First-principles data

tetragonal VNbWRu₃ (P4mm) / MACE-MPA-0 (machine-learned potential) / ΔE_f -0.14 eV per atom